Calculated properties

We ran PET-OMat-S (machine-learned potential) on a neutral Fe-on-Al antisite defect in Ti2FeIr2CuAl2 [P-4m2, #115] (32-atom host supercell, chemical potentials taken from the elemental phases) and found that its ΔEf is 1.7 eV. We ran GGA-PBEsol on a neutral Rh-on-Y antisite defect in Y2RhGa6 [P-3, #147] (27-atom host supercell, chemical potentials taken from the elemental phases) and found that its ΔEf is 2.0 eV. We ran r2SCAN meta-GGA on a neutral missing S atom in CsScS2 [R-3m, #166] (28-atom host supercell, chemical potentials taken from the elemental phases) and found that its ΔEf is 4.7 eV. We ran HSE06 hybrid DFT on a neutral Ag-on-Al antisite defect (next to 3 Ir) in IrAg2CuAl4 [P3m1, #156] (32-atom host supercell, chemical potentials taken from the elemental phases) (remark: doubtful: it includes the strain energy of another functional's geometry) and found that its ΔEf is 2.2 eV. When a neutral Zr vacancy (site 2 of 2) in ZrO2 [C2/m] (36-atom cell, O-rich) is calculated with HSE06 hybrid DFT (remark: doubtful: two programs disagree under PBEsol), the ΔEf is 7.0 eV. We ran GGA-PBEsol on a neutral Zr vacancy in ZrAuInSn [Pmmm] (32-atom cell, from the pure elements) and found that its ΔEf is 1.3 eV. When the neutral Be self-interstitial in BeZn6S4Te3 [Cm, #8] (28-atom host supercell, chemical potentials taken from the elemental phases) is calculated with r2SCAN meta-GGA, the ΔEf is 2.7 eV. When a neutral missing Cu atom in Ba4IrCuZn2 [P-6m2, #187] (32-atom host supercell, chemical potentials taken from the elemental phases) is calculated with HSE06 hybrid DFT (remark: doubtful: it includes the strain energy of another functional's geometry), the ΔEf is 0.6 eV.